Computed values

When the reaction O-H* + RuO4 → O-RuO3(OH)* at a full inhibitor layer of butyl(dimethylamino)dimethylsilane (bound by SiMe2(nBu)(NMe2) + H* → SiC6H15* + C2H7N; 2.1 per nm²) on amorphous SiO2 film surface with an areal OH density of 4.1/nm² (surface cell area 1.45 nm², p = 10 Pa) is calculated with transition-state theory on rev-vdW-DF2//r2SCAN+rVV10 (remark: not checked against measurements; one patch of a glass that a learned potential made; the slab has a lower form; with estimated vibrations), the lg(k/s⁻¹) for the reaction starting from the adsorbed state, 250 °C is -2.2.
When the reaction MoF6 → MoF5* + F* at a full inhibitor layer of acetic acid (bound by AcOH + OH* → C2H3O2* + H2O; 5.4 per nm²), less one molecule per cell, on amorphous Al2O3 film surface with an areal OH density of 7.2/nm² (surface cell area 1.11 nm², p = 10 Pa) is calculated with transition-state theory on HSE06-D3(BJ)//r2SCAN+rVV10 (remark: not checked against measurements; one patch of a glass that a learned potential made; the reference layer relaxed to a lower form; the slab has a lower form; with estimated vibrations), the lg(k/s⁻¹) for the reaction starting from the adsorbed state, 400 °C is -2.2.
We ran transition-state theory on optB88-vdW//r2SCAN+rVV10 on the reaction SiHCl3 → SiHCl2* + Cl* (opening one of the surface's Si-Si bonds) on Si(100)-2×1:H, with a single H on every dimer atom (surface cell area 1.18 nm², p = 10 Pa) (remark: r2SCAN+rVV10 missed its lab check on sticking probabilities; a lower path may exist; with estimated vibrations) and found that its lg(k/s⁻¹) for the reaction starting from the adsorbed state, 250 °C is -9.8.
When the reaction MoCl5 → MoCl4* + Cl* at a full inhibitor layer of 3-hexyne (bound by hexyne + H* → C6H11*; 2.5 per nm²) on amorphous HfO2 film surface with an areal OH density of 6.7/nm² (surface cell area 1.19 nm², p = 10 Pa) is calculated with transition-state theory on rev-vdW-DF2//r2SCAN+rVV10 (remark: not checked against measurements; an unconfirmed saddle; includes a rearrangement of the surface; one patch of a glass that a learned potential made; the adsorbed precursor is ionized, so this holds only at about one per cell; with estimated vibrations), the lg(k/s⁻¹) for the reaction starting from the adsorbed state, 400 °C is 3.6.